{"compound": "Si(111) with a single hydrogen atom chemisorbed on each first-layer silicon atom", "system": "etch step (*Si)SiHCl2 + HF(g) → *SiH + SiHCl2F(g) (HF breaking the last Si-Si back bond), 1.15 nm² cell", "method": "transition-state theory on r²SCAN+rVV10", "remark": "this method missed its lab check on barriers", "log10 of the rate of crossing the barrier in s⁻¹ (from the gas at 1 Torr, per free site, 25 °C)": -17.1, "log10 of the rate of crossing the barrier in s⁻¹ (from the gas at 1 Torr, per free site, 250 °C)": -8.6, "log10 of the rate of crossing the barrier in s⁻¹ (from the gas at 1 Torr, per free site, 600 °C)": -4.0, "log10 of the rate constant of crossing the barrier in s⁻¹ (from the adsorbed state, 25 °C)": -11.5, "log10 of the rate constant of crossing the barrier in s⁻¹ (from the adsorbed state, 250 °C)": -1.7}
{"compound": "α-quartz SiO2(0001) with 9.7 geminal silanols per nm²", "system": "etch step (*O)2SiF2 + H2(g) → (*O)SiHF2 + *OH (H2 breaking the Si-O back bond), 1.44 nm² cell", "method": "transition-state theory on rev-vdW-DF2//r²SCAN+rVV10", "remark": "r2SCAN+rVV10 missed its lab check on barriers; a higher saddle may lie on the way; a lower path may exist", "log10 of the rate of crossing the barrier in s⁻¹ (from the gas at 1 Torr, per free site, 25 °C)": -36.7, "log10 of the rate of crossing the barrier in s⁻¹ (from the gas at 1 Torr, per free site, 250 °C)": -19.3, "log10 of the rate of crossing the barrier in s⁻¹ (from the gas at 1 Torr, per free site, 600 °C)": -10.0}